| Compound | Space group | Method | Result |
|---|---|---|---|
| NdCuS2 | P21/c | r2SCAN | average volume of neodymium atoms by Bader partitioning 18.4 Å^3; average volume of copper atoms by Bader partitioning 12.9 Å^3; average volume of sulfur atoms by Bader partitioning 24.2 Å^3 |
| hexagonal PbCuSm | P6₃/mmc, No. 194 | r2SCAN | average volume of samarium atoms by Bader partitioning 20.3 Å^3; average volume of copper atoms by Bader partitioning 18.6 Å^3; average volume of lead atoms by Bader partitioning 31.8 Å^3 |
| rhombohedral PdRh₂Co | R3m, No. 160 | r2SCAN | average volume of cobalt atoms by Bader partitioning 10.6 Å^3; average volume of rhodium atoms by Bader partitioning 14.5 Å^3; average volume of palladium atoms by Bader partitioning 14.4 Å^3 |
| Na3SbF6 | P21/c | r2SCAN | average volume of sodium atoms by Bader partitioning 8.5 Å^3; average volume of antimony atoms by Bader partitioning 15.4 Å^3; average volume of fluorine atoms by Bader partitioning 16.9 Å^3 |
| monoclinic In₂AuCuZr₂ | Pm, No. 6 | r2SCAN | average volume of zirconium atoms by Bader partitioning 16.2 Å^3; average volume of copper atoms by Bader partitioning 19.6 Å^3; average volume of gold atoms by Bader partitioning 27.9 Å^3; average volume of indium atoms by Bader partitioning 23.9 Å^3 |
| orthorhombic IrNi₃Ge₂ | Pmc2₁, No. 26 | r2SCAN | average volume of nickel atoms by Bader partitioning 11.0 Å^3; average volume of iridium atoms by Bader partitioning 16.9 Å^3; average volume of germanium atoms by Bader partitioning 12.2 Å^3 |
| orthorhombic Pd₄Hf₂ScSi₄ | Immm, No. 71 | r2SCAN | average volume of scandium atoms by Bader partitioning 12.0 Å^3; average volume of hafnium atoms by Bader partitioning 13.4 Å^3; average volume of palladium atoms by Bader partitioning 18.4 Å^3; average volume of silicon atoms by Bader partitioning 16.1 Å^3 |
| monoclinic UH₂I₂Cl₂ | C2/m, No. 12 | r2SCAN+rVV10 | average volume of uranium atoms by Bader partitioning 20.9 Å^3; average volume of hydrogen atoms by Bader partitioning 10.2 Å^3; average volume of iodine atoms by Bader partitioning 48.5 Å^3; average volume of chlorine atoms by Bader partitioning 35.6 Å^3 |
| tetragonal Ru₃Ta₂Y | P4/mmm, No. 123 | r2SCAN | average volume of yttrium atoms by Bader partitioning 15.1 Å^3; average volume of tantalum atoms by Bader partitioning 13.2 Å^3; average volume of ruthenium atoms by Bader partitioning 20.6 Å^3 |
| monoclinic AuPtLa₂ | P2₁/m, No. 11 | r2SCAN | average volume of lanthanum atoms by Bader partitioning 22.7 Å^3; average volume of platinum atoms by Bader partitioning 30.6 Å^3; average volume of gold atoms by Bader partitioning 30.2 Å^3 |
| orthorhombic Ru₂CoMn₃As₃ | Amm2, No. 38 | r2SCAN | average volume of manganese atoms by Bader partitioning 11.0 Å^3; average volume of cobalt atoms by Bader partitioning 11.8 Å^3; average volume of ruthenium atoms by Bader partitioning 16.4 Å^3; average volume of arsenic atoms by Bader partitioning 16.7 Å^3 |
| Rb3Tl3As2 | Cmcm | r2SCAN+rVV10 | average volume of rubidium atoms by Bader partitioning 29.3 Å^3; average volume of thallium atoms by Bader partitioning 37.5 Å^3; average volume of arsenic atoms by Bader partitioning 36.2 Å^3 |